{"formula": "threefold-coordinated F adjacent to Si in polar HfO2 at Δμ(O) = −3.7 eV", "xc": "r²SCAN (Freysoldt)", "first-electron trap depth [eV]": 0.687, "first-electron optical trap depth [eV]": 2.83, "Eb [eV]": 0.223}